Relaxed structures from a DFT study of CF2O adsorbed on Ir(100)

They can include metastable forms and reference structures, such as a clean host or a free molecule. Learned potentials proposed many of the starting structures, and made any amorphous part.

A slab (CF2Ir80O), relaxed in rev-vdW-DF2 with the first 48 atoms held:
84
Lattice="10.9144 0 0 0 10.9144 0 0 0 22.5" pbc="T T F"
Ir 0 0 6
Ir 2.729 0 6
Ir 5.457 0 6
Ir 8.186 0 6
Ir 0 2.729 6
Ir 2.729 2.729 6
Ir 5.457 2.729 6
Ir 8.186 2.729 6
Ir 0 5.457 6
Ir 2.729 5.457 6
Ir 5.457 5.457 6
Ir 8.186 5.457 6
Ir 0 8.186 6
Ir 2.729 8.186 6
Ir 5.457 8.186 6
Ir 8.186 8.186 6
Ir 1.364 1.364 7.929
Ir 4.093 1.364 7.929
Ir 6.822 1.364 7.929
Ir 9.55 1.364 7.929
Ir 1.364 4.093 7.929
Ir 4.093 4.093 7.929
Ir 6.822 4.093 7.929
Ir 9.55 4.093 7.929
Ir 1.364 6.822 7.929
Ir 4.093 6.822 7.929
Ir 6.822 6.822 7.929
Ir 9.55 6.822 7.929
Ir 1.364 9.55 7.929
Ir 4.093 9.55 7.929
Ir 6.822 9.55 7.929
Ir 9.55 9.55 7.929
Ir 0 0 9.859
Ir 2.729 0 9.859
Ir 5.457 0 9.859
Ir 8.186 0 9.859
Ir 0 2.729 9.859
Ir 2.729 2.729 9.859
Ir 5.457 2.729 9.859
Ir 8.186 2.729 9.859
Ir 0 5.457 9.859
Ir 2.729 5.457 9.859
Ir 5.457 5.457 9.859
Ir 8.186 5.457 9.859
Ir 0 8.186 9.859
Ir 2.729 8.186 9.859
Ir 5.457 8.186 9.859
Ir 8.186 8.186 9.859
Ir 1.362 1.359 11.811
Ir 4.096 1.369 11.811
Ir 6.824 1.378 11.814
Ir 9.552 1.367 11.816
Ir 1.368 4.099 11.823
Ir 4.094 4.102 11.823
Ir 6.812 4.1 11.83
Ir 9.543 4.093 11.813
Ir 1.359 6.819 11.822
Ir 4.093 6.831 11.831
Ir 6.817 6.816 11.823
Ir 9.546 6.821 11.813
Ir 1.387 9.528 11.847
Ir 4.095 9.549 11.817
Ir 6.826 9.555 11.802
Ir 9.562 9.557 11.809
Ir 0 0.001 13.64
Ir 2.736 0.013 13.642
Ir 5.467 0.023 13.631
Ir 8.188 0.004 13.634
Ir 2.724 2.704 13.632
Ir 5.457 2.732 13.645
Ir 8.185 2.733 13.638
Ir 10.908 2.725 13.638
Ir 8.177 5.461 13.647
Ir 10.889 5.451 13.633
Ir 8.204 8.195 13.627
Ir 10.905 8.182 13.641
Ir 5.516 8.26 13.63
Ir 2.68 5.375 13.673
Ir 5.426 5.504 13.735
Ir 2.74 8.219 13.71
O 3.187 6.678 15.247
C 4.5 6.254 15.48
F 5.18 7.335 16.064
F 4.455 5.314 16.466

A slab (CF2Ir80O), relaxed in rev-vdW-DF2 with the first 48 atoms held:
84
Lattice="10.9144 0 0 0 10.9144 0 0 0 22.5" pbc="T T F"
Ir 0 0 6
Ir 2.729 0 6
Ir 5.457 0 6
Ir 8.186 0 6
Ir 0 2.729 6
Ir 2.729 2.729 6
Ir 5.457 2.729 6
Ir 8.186 2.729 6
Ir 0 5.457 6
Ir 2.729 5.457 6
Ir 5.457 5.457 6
Ir 8.186 5.457 6
Ir 0 8.186 6
Ir 2.729 8.186 6
Ir 5.457 8.186 6
Ir 8.186 8.186 6
Ir 1.364 1.364 7.929
Ir 4.093 1.364 7.929
Ir 6.822 1.364 7.929
Ir 9.55 1.364 7.929
Ir 1.364 4.093 7.929
Ir 4.093 4.093 7.929
Ir 6.822 4.093 7.929
Ir 9.55 4.093 7.929
Ir 1.364 6.822 7.929
Ir 4.093 6.822 7.929
Ir 6.822 6.822 7.929
Ir 9.55 6.822 7.929
Ir 1.364 9.55 7.929
Ir 4.093 9.55 7.929
Ir 6.822 9.55 7.929
Ir 9.55 9.55 7.929
Ir 0 0 9.859
Ir 2.729 0 9.859
Ir 5.457 0 9.859
Ir 8.186 0 9.859
Ir 0 2.729 9.859
Ir 2.729 2.729 9.859
Ir 5.457 2.729 9.859
Ir 8.186 2.729 9.859
Ir 0 5.457 9.859
Ir 2.729 5.457 9.859
Ir 5.457 5.457 9.859
Ir 8.186 5.457 9.859
Ir 0 8.186 9.859
Ir 2.729 8.186 9.859
Ir 5.457 8.186 9.859
Ir 8.186 8.186 9.859
Ir 1.381 1.382 11.847
Ir 4.095 1.362 11.829
Ir 6.821 1.363 11.823
Ir 9.551 1.364 11.816
Ir 1.381 4.075 11.847
Ir 4.095 4.096 11.829
Ir 6.821 4.094 11.823
Ir 9.551 4.093 11.816
Ir 1.358 6.818 11.807
Ir 4.095 6.822 11.81
Ir 6.825 6.822 11.813
Ir 9.549 6.823 11.815
Ir 4.095 9.55 11.81
Ir 9.549 9.548 11.815
Ir 1.358 9.554 11.807
Ir 6.825 9.55 11.813
Ir 8.182 2.729 13.642
Ir 10.885 2.729 13.648
Ir 2.723 5.493 13.633
Ir 5.46 5.477 13.637
Ir 8.189 5.46 13.637
Ir 10.91 5.46 13.638
Ir 0.002 8.186 13.635
Ir 2.728 8.186 13.631
Ir 5.459 8.186 13.634
Ir 8.184 8.186 13.638
Ir 2.723 10.879 13.633
Ir 5.46 10.895 13.637
Ir 8.188 10.912 13.637
Ir 10.91 10.911 13.638
Ir 2.713 2.729 13.721
Ir 5.453 2.729 13.699
O 3.346 2.732 15.637
C 4.687 2.733 15.665
F 5.157 1.64 16.37
F 5.155 3.83 16.365

A slab (CF2Ir80O), relaxed in rev-vdW-DF2 with the first 48 atoms held:
84
Lattice="10.9144 0 0 0 10.9144 0 0 0 22.5" pbc="T T F"
Ir 0 0 6
Ir 2.729 0 6
Ir 5.457 0 6
Ir 8.186 0 6
Ir 0 2.729 6
Ir 2.729 2.729 6
Ir 5.457 2.729 6
Ir 8.186 2.729 6
Ir 0 5.457 6
Ir 2.729 5.457 6
Ir 5.457 5.457 6
Ir 8.186 5.457 6
Ir 0 8.186 6
Ir 2.729 8.186 6
Ir 5.457 8.186 6
Ir 8.186 8.186 6
Ir 1.364 1.364 7.929
Ir 4.093 1.364 7.929
Ir 6.822 1.364 7.929
Ir 9.55 1.364 7.929
Ir 1.364 4.093 7.929
Ir 4.093 4.093 7.929
Ir 6.822 4.093 7.929
Ir 9.55 4.093 7.929
Ir 1.364 6.822 7.929
Ir 4.093 6.822 7.929
Ir 6.822 6.822 7.929
Ir 9.55 6.822 7.929
Ir 1.364 9.55 7.929
Ir 4.093 9.55 7.929
Ir 6.822 9.55 7.929
Ir 9.55 9.55 7.929
Ir 0 0 9.859
Ir 2.729 0 9.859
Ir 5.457 0 9.859
Ir 8.186 0 9.859
Ir 0 2.729 9.859
Ir 2.729 2.729 9.859
Ir 5.457 2.729 9.859
Ir 8.186 2.729 9.859
Ir 0 5.457 9.859
Ir 2.729 5.457 9.859
Ir 5.457 5.457 9.859
Ir 8.186 5.457 9.859
Ir 0 8.186 9.859
Ir 2.729 8.186 9.859
Ir 5.457 8.186 9.859
Ir 8.186 8.186 9.859
Ir 1.382 1.348 11.847
Ir 4.075 1.348 11.847
Ir 6.818 1.371 11.807
Ir 9.554 1.371 11.807
Ir 1.364 4.092 11.816
Ir 4.093 4.092 11.816
Ir 6.823 4.094 11.815
Ir 9.548 4.094 11.815
Ir 1.363 6.822 11.823
Ir 4.094 6.822 11.823
Ir 6.821 6.818 11.813
Ir 9.55 6.818 11.813
Ir 1.362 9.548 11.829
Ir 4.095 9.548 11.829
Ir 6.822 9.548 11.81
Ir 9.55 9.548 11.81
Ir 5.493 0.006 13.633
Ir 8.186 0.001 13.631
Ir 10.879 0.006 13.633
Ir 5.46 2.733 13.638
Ir 8.186 2.726 13.635
Ir 10.911 2.733 13.638
Ir 2.729 2.758 13.648
Ir 2.729 5.461 13.642
Ir 5.46 5.455 13.637
Ir 8.186 5.459 13.638
Ir 10.912 5.455 13.637
Ir 5.477 8.183 13.637
Ir 8.186 8.184 13.634
Ir 10.895 8.183 13.637
Ir 2.729 0.015 13.721
Ir 2.729 8.19 13.699
O 2.729 10.297 15.637
C 2.729 8.956 15.665
F 1.634 8.487 16.367
F 3.824 8.487 16.367
